Formula  Functional  Remark  log10 of the reverse reaction rate per site in s⁻¹ at unit coverages and 300 °C
reaction Mo((CH3)3CN)* → Mo(CH3C(CH2)(CH3)N)* + H* on Mo(110)  harmonic transition-state theory on r2SCAN+rVV10//rev-vdW-DF2  the same calculation in rev-vdW-DF2 missed its lab check on barriers; the barrier may be too low, as DFT didn't follow the whole path  3.1